First-principles data

Calculations on TiTaVSi<sub>6</sub> (P2) ((001)-plane biaxial strain: -2%) with r2SCAN meta-GGA yield a maximum distance from Ta to its first-shell neighbors of 2.700 Å and a strain perpendicular to the (001) plane of 0.825 %.
With DFT (PBEsol), we obtain for ordered LiTa<sub>0.5</sub>Nb<sub>0.5</sub>O<sub>3</sub> (C2) ((100)-plane biaxial strain: +0.5%) a maximum distance from Ta to its first-shell neighbors of 2.035 Å and a strain perpendicular to the (100) plane of -0.036 %.
Calculations on Ti<sub>2</sub>TaVSi<sub>4</sub> (Pmmm) (-1.5% [010] uniaxial strain) with r2SCAN meta-GGA yield a maximum distance from Ta to its first-shell neighbors of 2.894 Å and a mean ε<sub>trans</sub> of 0.337 %.
Calculations on Ti2TaAl3 (Pmmm) (+1% biaxial strain in the (100) plane) with DFT (PBEsol) yield a maximum distance from Ta to its first-shell neighbors of 2.857 Å and a strain perpendicular to the (100) plane of -0.524 %.
Calculations on tantala (Ta<sub>2</sub>O<sub>5</sub>) (Pmmn) ((010)-plane biaxial strain: +1.5%) with DFT (PBE) yield a maximum distance from Ta to its first-shell neighbors of 2.196 Å and a strain perpendicular to the (010) plane of -1.220 %.
With DFT (PBE), we obtain for ScGaTa<sub>2</sub>O<sub>8</sub> (Imm2) (10 GPa) a maximum distance from Ta to its first-shell neighbors of 2.059 Å and a ΔV/V<sub>0</sub> of -4.493 %.
Calculations on LaYTa<sub>2</sub>O<sub>8</sub> (P2) ((010)-plane biaxial strain: +1%) with DFT (PBEsol) yield a maximum distance from Ta to its first-shell neighbors of 2.210 Å and a strain perpendicular to the (010) plane of -1.007 %.
Calculations on TiTa2NbC4 (P2/m) (+0.75% biaxial strain in the (001) plane) with r2SCAN meta-GGA yield a maximum distance from Ta to its first-shell neighbors of 2.237 Å and a strain perpendicular to the (001) plane of -0.474 %.